First-principles data

NaAuS (space group Cmcm) was studied in r2SCAN+rVV10, where its ρ equals 6.24 g/cm^3, its energy above the lowest-energy combination of other phases equals 31 meV per atom and its E_coh per atom equals 3.39 eV/atom.
Zn2Si3P4 (space group I4_1/amd) was studied in DFT-r2SCAN, where its ρ equals 3.28 g/cm^3, its energy above the lowest-energy combination of other phases equals 60 meV per atom and its E_coh per atom equals 3.69 eV/atom.
Within DFT-r2SCAN, ZrPtSi (space group Pnma) is found to have a ρ of 10.64 g/cm^3, an energy above the lowest-energy combination of other phases of -119 meV per atom, an E_coh per atom of 6.57 eV/atom and a total density of states (TDOS) at EF of 0.09 per eV per atom.
K6BaP8O20 (space group P-1) was studied in r2SCAN+rVV10, where its ρ equals 2.60 g/cm^3, its energy above the lowest-energy combination of other phases equals 123 meV per atom and its E_coh per atom equals 5.00 eV/atom.
Within r2SCAN+rVV10, NaMgBO3 (space group C2/c) is found to have a ρ of 3.00 g/cm^3, an energy above the lowest-energy combination of other phases of -6 meV per atom and an E_coh per atom of 5.62 eV/atom.
Within DFT-r2SCAN, Rb2HgO2 (space group I4/mmm) is found to have a ρ of 5.50 g/cm^3, an energy above the lowest-energy combination of other phases of -248 meV per atom and an E_coh per atom of 2.68 eV/atom.
Within r2SCAN+rVV10, Na2InSn (space group Pmmm) is found to have a ρ of 4.58 g/cm^3, an energy above the lowest-energy combination of other phases of 77 meV per atom, an E_coh per atom of 2.28 eV/atom and a total density of states (TDOS) at EF of 0.38 per eV per atom.
Within DFT-r2SCAN, anti-K2NiF4-type Ba4As2O is found to have a ρ of 5.14 g/cm^3, an energy above the lowest-energy combination of other phases of -18 meV per atom and an E_coh per atom of 4.16 eV/atom.
As measured, Ta3B2 (P4/mbm) has a density of 15 g/cm³ (X-ray). Within DFT-r2SCAN, Ta3B2 (space group P4/mbm) is found to have a ρ of 14.91 g/cm^3, an energy above the lowest-energy combination of other phases of -32 meV per atom, an E_coh per atom of 7.99 eV/atom and a total density of states (TDOS) at EF of 0.24 per eV per atom.
SbTeCl (space group P3m1) was studied in r2SCAN+rVV10, where its ρ equals 5.06 g/cm^3, its energy above the lowest-energy combination of other phases equals 4 meV per atom and its E_coh per atom equals 2.76 eV/atom.
ThCr2Si2-type BaRu2As2 was studied in DFT-r2SCAN, where its ρ equals 7.57 g/cm^3, its energy above the lowest-energy combination of other phases equals -157 meV per atom, its E_coh per atom equals 4.89 eV/atom and its total density of states (TDOS) at EF equals 0.34 per eV per atom.
Experimentally, K2ZnO2 (Ibam) has a density of 3.36 g/cm³ (single crystal, directly measured, not X-ray). Within DFT-r2SCAN, K2ZnO2 (space group I4/mmm) is found to have a ρ of 2.92 g/cm^3, an energy above the lowest-energy combination of other phases of 33 meV per atom and an E_coh per atom of 3.22 eV/atom.
Within r2SCAN+rVV10, LaIn2I5 (space group P2_1/m) is found to have a ρ of 5.30 g/cm^3, an energy above the lowest-energy combination of other phases of 37 meV per atom and an E_coh per atom of 3.21 eV/atom.
Within DFT-r2SCAN, NeHfCl3 (space group P63/mmc) is found to have a ρ of 3.66 g/cm^3, an energy above the lowest-energy combination of other phases of 36 meV per atom, an E_coh per atom of 3.63 eV/atom and a total density of states (TDOS) at EF of 0.04 per eV per atom.
Measurements on Ca2(CO3)F2 (Pbcn) find a density of 3.1 g/cm³ (brenkite, specific gravity). brenkite (Ca2(CO3)F2) was studied in DFT-r2SCAN, where its ρ equals 3.17 g/cm^3, its energy above the lowest-energy combination of other phases equals 10 meV per atom and its E_coh per atom equals 5.86 eV/atom.
When InCl (P213) is measured, the density is 4.19 g/cm³ (yellow form) and the cohesive energy is 2.95 eV per atom. Within r2SCAN+rVV10, InCl (space group Fm-3m) is found to have a ρ of 3.96 g/cm^3 and an E_coh per atom of 2.89 eV/atom.
half-Heusler YAuSn was studied in DFT-r2SCAN, where its ρ equals 8.95 g/cm^3, its energy above the lowest-energy combination of other phases equals -176 meV per atom and its E_coh per atom equals 4.56 eV/atom.
When Sr3Ga2As4 (C2/c) is measured, the density is 4.847 g/cm³ (single crystal, 200 K, calculated from X-ray cell). Sr3Ga2As4 (space group C2/c) was studied in DFT-r2SCAN, where its ρ equals 4.79 g/cm^3, its energy above the lowest-energy combination of other phases equals -6 meV per atom and its E_coh per atom equals 3.56 eV/atom.
Within DFT-PBEsol, K3MgGa8 (space group I-4m2) is found to have a ρ of 3.88 g/cm^3 and a total density of states (TDOS) at EF of 0.33 per eV per atom.
CaC6 (space group P63/mmc) was studied in DFT-r2SCAN, where its ρ equals 2.58 g/cm^3, its energy above the lowest-energy combination of other phases equals 36 meV per atom, its E_coh per atom equals 6.89 eV/atom and its total density of states (TDOS) at EF equals 0.21 per eV per atom.
Within DFT-r2SCAN, BaRhSi (space group P4/nmm) is found to have a ρ of 5.19 g/cm^3.
Experiment gives Re2P (Pnma) a density of 16.4 g/cm³ (X-ray). Within DFT-r2SCAN, Re2P (space group Pnma) is found to have a ρ of 16.37 g/cm^3, an energy above the lowest-energy combination of other phases of -54 meV per atom, an E_coh per atom of 6.46 eV/atom and a total density of states (TDOS) at EF of 0.42 per eV per atom.
ZnCrF6 (space group R-3) was studied in r2SCAN+U, where its ρ equals 4.02 g/cm^3 and its energy above the lowest-energy combination of other phases equals -34 meV per atom.
NaLiPbO3 (space group C2/m) was studied in DFT-PBEsol, where its ρ equals 6.46 g/cm^3.